Compound; Space group; Case; Theory; Result
Ba2CaMoO6; C2/m, no. 12; (010)-oriented surface, 8.8 Å thick film; HSE12s+SOC; electron affinity 3.0 eV
Ge7C; Imm2, no. 44; neutral carbon on the germanium site (C_{Ge}) (site 2 of 7), C-rich environment, 32 atoms per supercell; r2SCAN+rVV10; formation energy 2.5 eV